Computed values

compound; symmetry; theory; remark; result
monoclinic ZrTi5N; Cm, No. 8; PET-OMat-S (machine-learned potential); -; "GH 57.77 GPa; Young's modulus (Voigt–Reuss–Hill average) 149.3 GPa; ω_max(Γ) of the simulation cell 541.4 cm-1; mixing enthalpy with respect to P-31m Zr6N and P-31m Ti6N 21.23 meV/atom; ν_VRH 0.292; isotropic aggregate VP 6.269 km s⁻¹"
Nb3Ru4Ga; R-3m; PET-MAD-S 1.6 (machine-learned potential); -; "GH 66.43 GPa; Young's modulus (Voigt–Reuss–Hill average) 178.8 GPa; second-order elastic constant C11 279.5 GPa; second-order elastic constant C12 141.2 GPa; second-order elastic constant C13 147.7 GPa; second-order elastic constant C33 306.5 GPa"
trigonal Ga5AlN5As; P3, No. 143; DFT-PBEsol; -; "GH 87.95 GPa; Young's modulus (Voigt–Reuss–Hill average) 222.4 GPa; second-order elastic constant C11 281.7 GPa; second-order elastic constant C12 103.4 GPa"
orthorhombic NbFe4B2; Cmmm, No. 65; MACE-MPA-0 (machine-learned potential); doubtful: it relaxed to a cell whose proportions differ from the given one's by over 8%; "GH 114.6 GPa; Young's modulus (Voigt–Reuss–Hill average) 280.5 GPa; ν_VRH 0.224; isotropic aggregate VP 6.416 km s⁻¹; speed of sound (shear waves, polycrystal) 3.825 km s⁻¹; Debye temperature derived from elastic moduli 580.5 K"
tetragonal Ta3Nb3Co4Cu2; I4/mmm, No. 139; MACE-MPA-0 (machine-learned potential); -; "GH 50.50 GPa; Young's modulus (Voigt–Reuss–Hill average) 138.2 GPa; ω_max(Γ) of the simulation cell 200.5 cm-1; mixing enthalpy with respect to P4/mmm Ta3Co2Cu and P4/mmm Nb3Co2Cu -5.022 meV/atom; ν_VRH 0.369; isotropic aggregate VP 4.631 km s⁻¹"
monoclinic Zr2Sn2S7Se; Pm, No. 6; rVV10; -; "GH 18.23 GPa; Young's modulus (Voigt–Reuss–Hill average) 46.76 GPa; ν_VRH 0.282"
Ti2Pt3Cu3; R32; PET-OMat-S (machine-learned potential); -; "GH 52.22 GPa; Young's modulus (Voigt–Reuss–Hill average) 141.5 GPa; second-order elastic constant C11 220.6 GPa; second-order elastic constant C12 98.84 GPa; second-order elastic constant C13 148.7 GPa; second-order elastic constant C33 259.4 GPa"
monoclinic Ba2Ga2Al2Se7S; Cm, No. 8; DFT-r2SCAN; -; "GH 17.55 GPa; Young's modulus (Voigt–Reuss–Hill average) 44.20 GPa; mixing enthalpy with respect to P4/nbm BaGaAlS4 and P4/nbm BaGaAlSe4 2.366 meV/atom; ν_VRH 0.259; isotropic aggregate VP 3.533 km s⁻¹; speed of sound (shear waves, polycrystal) 2.015 km s⁻¹"
SrCa2Au; P4mm; PET-MAD-S 1.6 (machine-learned potential); -; "GH 15.37 GPa; Young's modulus (Voigt–Reuss–Hill average) 38.64 GPa; second-order elastic constant C11 57.44 GPa; second-order elastic constant C12 10.07 GPa; second-order elastic constant C13 16.11 GPa; second-order elastic constant C33 40.33 GPa"
monoclinic Fr5Br2I3; C2/m, No. 12; DFT-PBEsol; -; "GH 4.56 GPa; Young's modulus (Voigt–Reuss–Hill average) 11.96 GPa; ν_VRH 0.310; isotropic aggregate VP 1.819 km s⁻¹; speed of sound (shear waves, polycrystal) 0.954 km s⁻¹"
monoclinic CrPd3Pt; Cm, No. 8; PET-OMat-S (machine-learned potential); -; "GH 65.47 GPa; Young's modulus (Voigt–Reuss–Hill average) 168.2 GPa; mixing enthalpy with respect to I4/m CrPd4 and I4/m CrPt4 -9.881 meV/atom; ν_VRH 0.285; isotropic aggregate VP 4.154 km s⁻¹; speed of sound (shear waves, polycrystal) 2.279 km s⁻¹"
orthorhombic Mo2W6Cr; Immm, No. 71; PET-OMat-S (machine-learned potential); -; "GH 130.4 GPa; Young's modulus (Voigt–Reuss–Hill average) 338.1 GPa; ω_max(Γ) of the simulation cell 264.6 cm-1; mixing enthalpy with respect to I4/mmm Mo8Cr and I4/mmm W8Cr -8.295 meV/atom; ν_VRH 0.296; isotropic aggregate VP 5.320 km s⁻¹"
trigonal Rb2MgCrH6; P-3m1, No. 164; SevenNet-l3i5 (machine-learned potential); -; "GH 10.93 GPa; Young's modulus (Voigt–Reuss–Hill average) 25.57 GPa; second-order elastic constant C11 25.55 GPa; second-order elastic constant C12 5.48 GPa; second-order elastic constant C13 0.92 GPa; second-order elastic constant C33 54.91 GPa"
WNi6Cu5; Cmmm; SevenNet-l3i5 (machine-learned potential); -; "GH 59.34 GPa; Young's modulus (Voigt–Reuss–Hill average) 159.6 GPa; ω_max(Γ) of the simulation cell 251.5 cm-1; ν_VRH 0.344; isotropic aggregate VP 4.970 km s⁻¹; speed of sound (shear waves, polycrystal) 2.420 km s⁻¹"
triclinic Au4C6Se3S3; P1, No. 1; PET-OMAD-S (machine-learned potential); -; "GH 14.13 GPa; Young's modulus (Voigt–Reuss–Hill average) 35.99 GPa; ω_max(Γ) of the simulation cell 1469 cm-1; ν_VRH 0.273; isotropic aggregate VP 2.590 km s⁻¹; speed of sound (shear waves, polycrystal) 1.447 km s⁻¹"
rhombohedral Mn2Fe2Co; R3m, No. 160; SevenNet-l3i5 (machine-learned potential); -; "GH 102.4 GPa; Young's modulus (Voigt–Reuss–Hill average) 276.1 GPa; second-order elastic constant C11 462.3 GPa; second-order elastic constant C12 216.8 GPa; second-order elastic constant C13 202.3 GPa; second-order elastic constant C33 568.0 GPa"
tetragonal Pd3NiS4; P42/m, No. 84; MACE-MPA-0 (machine-learned potential); -; "GH 29.87 GPa; Young's modulus (Voigt–Reuss–Hill average) 82.24 GPa; second-order elastic constant C11 147.8 GPa; second-order elastic constant C12 82.70 GPa; second-order elastic constant C13 88.67 GPa; second-order elastic constant C33 194.5 GPa"
tetragonal LuSc3Ni2Ga2; I4mm, No. 107; SevenNet-0 (machine-learned potential); -; "GH 21.51 GPa; Young's modulus (Voigt–Reuss–Hill average) 59.45 GPa; ω_max(Γ) of the simulation cell 195.3 cm-1; mixing enthalpy with respect to P4/mmm Sc2NiGa and P4/mmm Lu2NiGa 4.310 meV/atom; ν_VRH 0.382; isotropic aggregate VP 4.144 km s⁻¹"
monoclinic Sc6BiSb3Te2; C2, No. 5; MACE-MPA-0 (machine-learned potential); -; "GH 38.80 GPa; Young's modulus (Voigt–Reuss–Hill average) 96.28 GPa; ω_max(Γ) of the simulation cell 198.7 cm-1; mixing enthalpy with respect to C2/c Sc3Sb2Te and C2/c Sc3Bi2Te 0.351 meV/atom; ν_VRH 0.241; isotropic aggregate VP 4.402 km s⁻¹"
HfMoZr4N6; Pm; DFT-PBEsol; -; "GH 155.0 GPa; Young's modulus (Voigt–Reuss–Hill average) 392.6 GPa; ω_max(Γ) of the simulation cell 558.8 cm-1; ν_VRH 0.267; isotropic aggregate VP 7.444 km s⁻¹; speed of sound (shear waves, polycrystal) 4.199 km s⁻¹"
tetragonal Ag3InAl2Se6; I-4, No. 82; DFT-PBEsol; -; "GH 16.70 GPa; Young's modulus (Voigt–Reuss–Hill average) 45.77 GPa; second-order elastic constant C11 74.88 GPa; second-order elastic constant C12 52.25 GPa"
monoclinic K4CuAgSbBi; Cm, No. 8; PET-OMAD-S (machine-learned potential); -; "GH 9.68 GPa; Young's modulus (Voigt–Reuss–Hill average) 24.46 GPa; ω_max(Γ) of the simulation cell 220.5 cm-1; mixing enthalpy with respect to Amm2 K4Cu2SbBi and Amm2 K4Ag2SbBi 2.266 meV/atom; ν_VRH 0.263; isotropic aggregate VP 2.696 km s⁻¹"
monoclinic PdCo3SiGe3; Cm, No. 8; SevenNet-l3i5 (machine-learned potential); -; "GH 36.48 GPa; Young's modulus (Voigt–Reuss–Hill average) 101.1 GPa; ν_VRH 0.386; isotropic aggregate VP 4.977 km s⁻¹; speed of sound (shear waves, polycrystal) 2.149 km s⁻¹; Debye temperature derived from elastic moduli 300.6 K"
orthorhombic Ge2SSe; Pmn21, No. 31; rev-vdW-DF2; -; "GH 20.91 GPa; Young's modulus (Voigt–Reuss–Hill average) 50.75 GPa; ν_VRH 0.214"